[PBEsol + Boltzmann transport with electron-phonon scattering] YAg in Pm-3m (remark: the same calculation in r2SCAN missed its lab check): phonon contribution to the electrical resistivity at 295 K = 17.2 micro-ohm cm, EMFP at 295 K (ρλ product / phonon-limited resistivity) = 7.23 nm
[r2SCAN + Boltzmann transport with electron-phonon scattering] rocksalt lanthanum antimonide (remark: this method missed its lab check; without dispersion, so weakly bound layers or chains may lie too far apart; its Fermi surface is small, so slight doping could change this greatly; may not be converged): phonon contribution to the electrical resistivity at 295 K = 120 micro-ohm cm, EMFP at 295 K (ρλ product / phonon-limited resistivity) = 25.3 nm
[r2SCAN + Boltzmann transport with electron-phonon scattering] InLi2Pt in F-43m (remark: this method missed its lab check): phonon contribution to the electrical resistivity at 295 K = 8.82 micro-ohm cm, EMFP at 295 K (ρλ product / phonon-limited resistivity) = 10.7 nm
[PBEsol + Boltzmann transport with electron-phonon scattering] CsCl-type rhodium aluminide (remark: the same calculation in r2SCAN missed its lab check): phonon contribution to the electrical resistivity at 295 K = 4.24 micro-ohm cm, EMFP at 295 K (ρλ product / phonon-limited resistivity) = 39.9 nm
[PBEsol + Boltzmann transport] scandium monogermanide in Cmcm (remark: the same calculation in r2SCAN missed its lab check): electrical resistivity due to phonon scattering at 295 K, current along a = 55.2 micro-ohm cm, electrical resistivity due to phonon scattering at 295 K, current along b = 29.5 micro-ohm cm, c-axis phonon-limited resistivity at 295 K = 9.92 micro-ohm cm, direction-averaged phonon-limited resistivity at 295 K = 19.6 micro-ohm cm
[RPBE + Boltzmann transport with electron-phonon scattering] L12 zirconium trialuminide (remark: the same calculation in r2SCAN missed its lab check): phonon contribution to the electrical resistivity at 295 K = 10.3 micro-ohm cm, EMFP at 295 K (ρλ product / phonon-limited resistivity) = 9.40 nm
[RPBE + Boltzmann transport with electron-phonon scattering] Cu3Au-type Cu3Pd (remark: the same calculation in r2SCAN missed its lab check): phonon contribution to the electrical resistivity at 295 K = 3.27 micro-ohm cm, EMFP at 295 K (ρλ product / phonon-limited resistivity) = 26.1 nm
[RPBE + Boltzmann transport] NbRh3 in P63/mmc (remark: the same calculation in r2SCAN missed its lab check): electrical resistivity due to phonon scattering at 295 K, current along a = 12.4 micro-ohm cm, c-axis phonon-limited resistivity at 295 K = 11.3 micro-ohm cm, direction-averaged phonon-limited resistivity at 295 K = 12.0 micro-ohm cm
[r2SCAN + Boltzmann transport] CsCl-type AgLi in Pm-3m (remark: this method missed its lab check): phonon contribution to the electrical resistivity at 295 K = 7.54 micro-ohm cm, phonon contribution to the electrical resistivity at 373 K = 9.71 micro-ohm cm, phonon contribution to the electrical resistivity at 673 K = 17.9 micro-ohm cm
[PBEsol + Boltzmann transport] MoPt2 in Immm (remark: the same calculation in r2SCAN missed its lab check; the lattice has imaginary phonons at 295 K in one or more functionals): electrical resistivity due to phonon scattering at 295 K, current along a = 8.66 micro-ohm cm, electrical resistivity due to phonon scattering at 295 K, current along b = 16.6 micro-ohm cm, c-axis phonon-limited resistivity at 295 K = 24.2 micro-ohm cm, direction-averaged phonon-limited resistivity at 295 K = 13.8 micro-ohm cm
[r2SCAN+SOC + Boltzmann transport] rock-salt SnAs in Fm-3m (remark: the same calculation in r2SCAN missed its lab check; the phonons aren't converged): phonon contribution to the electrical resistivity at 295 K = 9.76 micro-ohm cm, phonon contribution to the electrical resistivity at 373 K = 12.5 micro-ohm cm, phonon contribution to the electrical resistivity at 673 K = 22.6 micro-ohm cm
[PBEsol + Boltzmann transport] Co2Si2Y in I4/mmm (remark: the same calculation in r2SCAN missed its lab check): electrical resistivity due to phonon scattering at 295 K, current along a = 17.3 micro-ohm cm, c-axis phonon-limited resistivity at 295 K = 9.67 micro-ohm cm, direction-averaged phonon-limited resistivity at 295 K = 13.7 micro-ohm cm